Simulation summary

HSEsol run on PtNi₅ [P4/mmm], in the unit cell of CoNi₅ (remark: doubtful: the cell isn't fully relaxed) finished: calculated band gap = 0.00 eV
r2SCAN meta-GGA run on NaAlS₂ [R-3m] finished: calculated band gap = 1.54 eV
r2SCAN meta-GGA run on LaPtC₂ [Amm2] finished: calculated band gap = 0.00 eV
r2SCAN+SOC run on HfPdPtAu [F222] finished: calculated band gap = 0.00 eV
DFT (PBEsol) run on Hf₂Te [I4/mmm], in the unit cell of Ti₂Te finished: calculated band gap = 0.00 eV
DD-RSH-CAM run on TaRuSb [F-43m], +3.6% uniaxial strain along [001] finished: calculated band gap = 0.97 eV
r2SCAN meta-GGA run on RbPBr₆ [C2/m] finished: calculated band gap = 0.64 eV
DFT (PBEsol) run on La2CuAuZn4Sn2 [Amm2] finished: calculated band gap = 0.00 eV
HSE06 hybrid DFT run on ZrNiZnAl [P-3m1] finished: calculated band gap = 0.00 eV
r2SCAN meta-GGA run on PtSnS [Pca2₁] finished: calculated band gap = 0.75 eV
HSE06 hybrid DFT run on Ca₂Pt₃Au [R-3m] finished: calculated band gap = 0.00 eV
GW (G0W0 from r2SCAN) run on Cu₂Ga₄As₂SeS₃ [C2] finished: calculated band gap = 0.64 eV
DFT (PBEsol) run on RbN3 [I4/mcm], on the lattice of CsN3 finished: calculated band gap = 4.02 eV
optB88-vdW run on HfFe₂Pd₉ [P-3m1] (remark: not the ground state) finished: calculated band gap = 0.00 eV
GFN1-xTB (tight binding) run on Ge₃Si₂C [I-4m2], (001) plane strained biaxially by -1% finished: calculated band gap = 0.00 eV
r2SCAN meta-GGA run on Ba₂ScO₃Cl [P4/nmm] finished: calculated band gap = 3.94 eV
HISS run on CeSnO₄ [P4/nmm], 2:2 superlattice finished: calculated band gap = 3.10 eV
HSE06 hybrid DFT run on monoclinic tungsten trioxide [P2₁/c], uniaxial strain ∥ [010]: +1% (remark: doubtful: the cells may differ in a second way, such as a distortion that only some of them made, so their differences needn't come from the stated change) finished: calculated band gap = 2.59 eV; vs measured: unstrained WO3 (P21/c): band gap = 2.7 eV
DD-r2SCANH run on Au2Al2Se3Te [C2], at 2 GPa finished: calculated band gap = 2.23 eV
rMS-RPBEl run on MgAgSe₂O₆ [C2/m] finished: calculated band gap = 0.00 eV
TPSS run on V5Mo2 [I4/mmm], at 2.5 GPa finished: calculated band gap = 0.00 eV
HSE06 hybrid DFT run on BaZrPt [P4/nmm] finished: calculated band gap = 0.00 eV
DFT (PBEsol) run on RhNi₂Ag₃ [P4/mmm] finished: calculated band gap = 0.00 eV
DD-r2SCANH run on RbLi₂InCl₆ [R-3] finished: calculated band gap = 7.67 eV